First-principles data

With HISS, we obtain for a La substitutional on Zr in monoclinic ZrO2 in P2_1/c, #14 (overall spin moment 3 μB when the defect charge is +2, 2 μB when it is +1) (remark: the same atoms are lower as another defect; the host also self-traps holes; such values missed their lab check) an E_opt (vertical), hole photoionization to the valence band from charge +2 of 2.33 eV.
Calculations on the vapor-phase addition of HCHO to MoO2(C5H7O2)2 to form Mo(HCOO)(C5H7O2)2(OH) (acac: acetylacetonate) with r2SCAN-D4//ωB97X-D3(BJ) (remark: not checked against measurements) yield a ΔrH(298 K) of -81.2 kJ mol⁻¹.